compound  space group  functional  result
hexagonal TaS₂ (tantalum sulfide)  P6₃/mmc  a sum over the Fermi surface (r2SCAN on LDA's structure, without spin-orbit coupling)  resistivity times mean free path, along the worst axis 58.7 10⁻¹⁶ Ω m²; spin polarisation of the current, negative for the minority spin 0.0 %
orthorhombic RhTe₃ (rhodium telluride)  Pnma  r2SCAN+D4  resistivity times mean free path, along the worst axis 140.1 10⁻¹⁶ Ω m²; ratio of the highest to the middle plasma frequency 2.8